H_i in amorphous InGaZnO4 generated with a cooling rate of 270 K/ps, 168-atom sample no. 5 / DD-PBE0 (remark: a learned potential made the glass; not checked against measurements) / depth of the (+1/-1) level below the conduction band edge with each charge state at its most stable site and only the hydride counted at -1: -0.22 eV / depth of the thermodynamic transition level ε(+1/-1) below the CBM, using the most stable site for each charge: 0.44 eV
P21/c HfO2 co-doped with 12.5% Gd and 6.25% Ce on the cation sublattice, charge-compensated by vacancies on 3.12% of O sites, stress-free, one quasi-random Hf26Gd4Ce2O62 cell / r²SCAN+rVV10 / ECN(Gd): 6.6 / mean bond distance of Gd to its bonded neighbours: 2.306 Å / ECN(Hf): 6.5 / mean bond distance of Hf to its bonded neighbours: 2.122 Å / ECN(Ce): 6.7 / mean bond distance of Ce to its bonded neighbours: 2.270 Å
porous organosilicate glass (SiCOH) with a CH3:Si ratio of 2:3 (Si27C18O45H54 model), one CO molecule, at one cell's lowest site, centred 2.81 Å from the nearest atom of the undisturbed glass, closest contact C to H 2.84 Å, at rest / r²SCAN+rVV10 (remark: the glass is a bond-switching model) / total Bader charge of the molecule: -0.01 e / bond distance within the molecule: 1.137 Å / largest single-atom displacement of the glass network: 0.17 Å / strain energy stored in the glass: 0.01 eV
gas-phase reaction Ge(NEtMe)2 → Ge(NHMe)(NEtMe) + C2H4 / PBE0-D3(BJ) (remark: not checked against measurements) / enthalpy of activation, ΔH‡, at T = 298 K for one step: 274.4 kJ mol⁻¹ / one-step entropy change on activation at 298 K and 1 bar: 5 J/(mol K)
OH-terminated amorphous Ta2O5 (4.7 OH nm⁻²), reaction C4H12NOSi* + H2O → C4H13NOSi + OH* at a full inhibitor layer of bis(dimethylamino)dimethylsilane (bound by SiMe2(NMe2)2 + H* → SiC4H12N* + C2H7N; 3.1 per nm²), 1.27 nm² cell, gas at 10 Pa / transition-state theory on ωB97M-V//r²SCAN+rVV10 (remark: r2SCAN+rVV10 missed its lab check on layers' densities and losses; a lower path may exist; one patch of a glass that a learned potential made; the products lie above the transition state; the slab has a lower form) / Arrhenius activation energy of the surface reaction starting from the adsorbed state at 250 °C: 0.87 eV / log10 k_fwd (k_fwd in s⁻¹, adsorbed reactant) at 250 °C: 4.3 / log10 of the reaction probability per surface collision at 250 °C: -9.8
clean Rh(111), C atom (in C8H10O2Ru; bonded to 2 H, C and Ru; one of 2 alike) of the adsorbed product of the step Ru(dmbd)(CO)3 → Ru(dmbd)(CO)2* + CO* (dmbd = 2,3-dimethylbutadiene), coverage 1.01 per nm² / r²SCAN ΔSCF on r²SCAN+rVV10 geometries (remark: its lab check passed, but had no case like this; the product may have lower forms; a charge-transfer final state, so the main line may lie higher) / binding energy Eb of the carbon 1s level with respect to the Fermi energy after calibration to one experimental line: 283.30 eV
transition state of the gas-phase reaction Hf(CH3O)(MeCp)2(CH3) + Si(NH2)4 → Hf(MeCp)2(CH3)(NH2) + Si(NH2)3(OCH3), singlet path, step 2 of 2; second reactant: a molecular model of an amino group; surface modeled: silicon nitride / ωB97X-D3(BJ) / d(Hf–O) for the bond broken by the reaction: 2.96 Å / Mayer bond order for the hafnium–oxygen bond that undergoes cleavage in the reaction: 0.08 / d(Si–N) for the bond broken by the reaction: 2.58 Å / Mayer bond order for the silicon–nitrogen bond that undergoes cleavage in the reaction: 0.20 / separation of the hafnium and nitrogen atoms between which the reaction forms a bond: 2.14 Å / Hf-N MBO (bond formed on reaction): 0.94
beta-Si3N4 (space group P63/m), As on N's site, charge -1, spin 1/2, on the N site with 3 Si at a mean 1.74 Å, about C1 symmetry, nucleus: N with 3 Si at 1.70 to 1.77 Å, 1.77 Å from the atom with the most spin / PBEsol on HSE06 geometries (remark: this charge is never the stable one) / isotropic hyperfine parameter A_iso of ¹⁴N: 49.6 MHz / nitrogen-14 anisotropic hyperfine parameter (A∥ − a)/2: 1.60 MHz / CQ(¹⁴N): -2.22 MHz / net spin within the atom's Voronoi cell: 0.055 electrons